Simulation summary

Crystal & Theory & Remark & Allen-Feldman thermal conductivity at 300 K [W m-1 K-1] & Coefficient of thermal diffusivity at 300 K [mm²/s] \\
\hline
glassy As$_{30}$Te$_{56}$Se$_{14}$ (at.%) & r2SCAN+rVV10 & a learned potential made the glass; this method failed its lab check; its conductivities tend to be low & 0.135 & 0.110 \\
glassy SiO$_{2}$–ZnO–La$_{2}$O$_{3}$ (62.7 mol% SiO$_{2}$, 29.2 mol% ZnO, 8.1 mol% La$_{2}$O$_{3}$) & r2SCAN+rVV10 & a learned potential made the glass; this method failed its lab check; its conductivities tend to be low & 0.637 & 0.310 \\
glassy In$_{2}$O$_{3}$–SnO$_{2}$–SiO$_{2}$–GeO$_{2}$ (29.9 mol% In$_{2}$O$_{3}$, 40.3 mol% SnO$_{2}$, 22.1 mol% SiO$_{2}$, 7.8 mol% GeO$_{2}$) & r2SCAN+rVV10 & a learned potential made the glass; this method failed its lab check; its conductivities tend to be low & 0.659 & 0.282 \\
glassy TiO$_{2}$–Ta$_{2}$O$_{5}$–ZrO$_{2}$ (77.2 mol% TiO$_{2}$, 8.7 mol% Ta$_{2}$O$_{5}$, 14.1 mol% ZrO$_{2}$) & r2SCAN+rVV10 & a learned potential made the glass; this method failed its lab check; its conductivities tend to be low & 1.01 & 0.398 \\
amorphous Si68H20N12 at 2.154 g/cm³ & r2SCAN+rVV10 & a learned potential made the glass; this method failed its lab check; its conductivities tend to be low & 0.609 & 0.358 \\
glassy Al$_{0.95}$Si$_{0.05}$O$_{1.05}$N$_{0.31}$ & r2SCAN+rVV10 & a learned potential made the glass; this method failed its lab check; its conductivities tend to be low & 1.52 & 0.634 \\
glassy SnO$_{2}$–ZnO–WO$_{3}$ (45 mol% SnO$_{2}$, 40 mol% ZnO, 15 mol% WO$_{3}$) & r2SCAN+rVV10 & a learned potential made the glass; this method failed its lab check; its conductivities tend to be low & 0.729 & 0.292 \\
glassy As$_{19}$Se$_{37}$S$_{44}$ (at.%) & r2SCAN+rVV10 & a learned potential made the glass; this method failed its lab check; its conductivities tend to be low & 0.133 & 0.101 \\
glassy SiO$_{2}$–P$_{2}$O$_{5}$–GeO$_{2}$ (78 mol% SiO$_{2}$, 9.9 mol% P$_{2}$O$_{5}$, 12.1 mol% GeO$_{2}$) & r2SCAN+rVV10 & a learned potential made the glass; this method failed its lab check; its conductivities tend to be low & 0.769 & 0.458 \\
glassy HfO$_{2}$–Nb$_{2}$O$_{5}$–La$_{2}$O$_{3}$–TiO$_{2}$ (60.8 mol% HfO$_{2}$, 13.9 mol% Nb$_{2}$O$_{5}$, 12.7 mol% La$_{2}$O$_{3}$, 12.7 mol% TiO$_{2}$) & r2SCAN+rVV10 & a learned potential made the glass; this method failed its lab check; its conductivities tend to be low & 0.801 & 0.332 \\
glassy ZnO–HfO$_{2}$ (76 mol% ZnO, 24 mol% HfO$_{2}$) & r2SCAN+rVV10 & a learned potential made the glass; this method failed its lab check; its conductivities tend to be low & 0.741 & 0.280 \\
amorphous Sn52Ga24Zn24 oxide & r2SCAN+rVV10 & a learned potential made the glass; this method failed its lab check; its conductivities tend to be low & 0.815 & 0.319 \\